DFT results

Task: estimate the hybrid DFT (HSE06) result for Mg on the Ge site (Mg(Ge)) in zinc-blende Ge0.5Si0.5 (remark: further charges may be stable).
Answer: trap level E_t − E_v (-/0) 0.38 eV, trap depth E_c − E_t (-/0) 0.72 eV, trap level E_t − E_v (2-/-) 0.73 eV and trap depth E_c − E_t (2-/-) 0.36 eV

Q: What does DD-RSH-CAM give for a P monovacancy (V(P)) in Cu2P7 in C2/m, #12 (site 8j at 0.02 0.25 0.58) (remark: further charges may be stable)?
A: The trap level E_t − E_v (0/+) is 0.71 eV, the trap depth E_c − E_t (0/+) is 0.57 eV, the trap level E_t − E_v (-/0) is 1.24 eV and the trap depth E_c − E_t (-/0) is 0.03 eV.

Task: estimate the hybrid DFT (HSE06) result for Sn vacancy in SnGeS3 in P21/c (remark: further charges may be stable).
Answer: trap level E_t − E_v (0/2+) 0.24 eV and trap level E_t − E_v (2-/0) 0.51 eV

Task: estimate the hybrid DFT (HSE06) result for a Be monovacancy (V(Be)) in BeGeP2 in I-42d, #122.
Answer: trap level E_t − E_v (+/2+) 0.22 eV, trap depth E_c − E_t (+/2+) 1.40 eV, trap level E_t − E_v (2-/-) 0.83 eV and trap depth E_c − E_t (2-/-) 0.79 eV

Task: estimate the r²SCAN with HSE06 band edges result for interstitial Al in GaAl3P4 in P-43m (remark: further charges may be stable).
Answer: trap level E_t − E_v (+/3+) 0.89 eV and trap depth E_c − E_t (+/3+) 1.43 eV

Task: estimate the r²SCAN with HSE06 band edges result for W on the Ta site (W(Ta)) in BiTa7O19 in P-6c2, #188 (site 2c at 1/3 2/3 0).
Answer: trap level E_t − E_v (0/+) 3.47 eV, trap depth E_c − E_t (0/+) 0.95 eV, trap level E_t − E_v (-/0) 3.77 eV, trap depth E_c − E_t (-/0) 0.64 eV, trap level E_t − E_v (2-/-) 4.03 eV and trap depth E_c − E_t (2-/-) 0.39 eV

Q: What does hybrid DFT (HSE06) give for Lu vacancy in scheelite LuNbO4 in I41/a (remark: further charges may be stable)?
A: The trap level E_t − E_v (2+/3+) is 0.39 eV and the trap level E_t − E_v (+/2+) is 1.11 eV.

Q: What does DD-RSH-CAM give for Ge on the Sb site (Ge(Sb)) in Ba5Sb4 in Cmce, #64 (site 8f at 0 0.11 0.61) (remark: further charges may be stable)?
A: The trap level E_t − E_v (-/0) is 0.16 eV and the trap depth E_c − E_t (-/0) is 0.63 eV.

Task: estimate the hybrid DFT (HSE06) result for the Mo self-interstitial (Mo(i)) in 3R-molybdenum diselenide (remark: further charges may be stable).
Answer: trap level E_t − E_v (2+/3+) 0.01 eV, trap depth E_c − E_t (2+/3+) 1.40 eV, trap level E_t − E_v (+/2+) 0.54 eV, trap depth E_c − E_t (+/2+) 0.87 eV, trap level E_t − E_v (0/+) 1.09 eV and trap depth E_c − E_t (0/+) 0.32 eV

Task: estimate the r²SCAN+rVV10 with HSE06 band edges result for the Cd self-interstitial (Cd(i)) in ordered Mg0.25Cd0.75S in P-43m, #215 (remark: further charges may be stable).
Answer: trap level E_t − E_v (+/2+) 2.53 eV, trap depth E_c − E_t (+/2+) 0.17 eV, trap level E_t − E_v (0/+) 2.64 eV and trap depth E_c − E_t (0/+) 0.06 eV

Q: What does hybrid DFT (HSE06) give for Sn vacancy in MgIn2SnAs4 in I-42m?
A: The trap level E_t − E_v (0/2+) is 0.55 eV and the trap depth E_c − E_t (0/2+) is 0.37 eV.

Q: What does r²SCAN with HSE06 band edges give for W on the Te site (W(Te)) in BaW2TeO9 in P2_1, #4?
A: The trap level E_t − E_v (2-/-) is 4.06 eV and the trap depth E_c − E_t (2-/-) is 0.55 eV.

Q: What does hybrid DFT (HSE06) give for a Se monovacancy (V(Se)) in RhSbSe in P2_13, #198?
A: The trap level E_t − E_v (+/2+) is 0.29 eV, the trap depth E_c − E_t (+/2+) is 0.90 eV, the trap level E_t − E_v (0/+) is 0.36 eV and the trap depth E_c − E_t (0/+) is 0.83 eV.

Task: estimate the hybrid DFT (HSE06) result for Sn on the Bi site (Sn(Bi)) in Bi2TeS2 in R3m, #160 (site 3a at 0 0 0.21).
Answer: trap level E_t − E_v (-/+) 0.75 eV and trap depth E_c − E_t (-/+) 0.41 eV

Task: estimate the r²SCAN+rVV10 with HSE06 band edges result for the Se self-interstitial (Se(i)) in ordered CdSe0.25S0.75 in R3m, #160.
Answer: trap level E_t − E_v (+/2+) 0.06 eV, trap depth E_c − E_t (+/2+) 1.66 eV, trap level E_t − E_v (0/+) 0.21 eV and trap depth E_c − E_t (0/+) 1.50 eV

Task: estimate the hybrid DFT (HSE06) result for a C interstitial defect (C(i)) in glassy Si–N (42.9 at.% Si and 57.1 at.% N) (mean over sites) (remark: this method failed its lab check in oxides; a learned potential made the glass).
Answer: trap level E_t − E_v (-/+) 2.03 eV and trap depth E_c − E_t (-/+) 2.18 eV